{"compound": "Ba2MnGaO5", "space_group": "Ima2", "method": "r2SCAN meta-GGA", "largest spin moment on one atom [μB]": 3.820}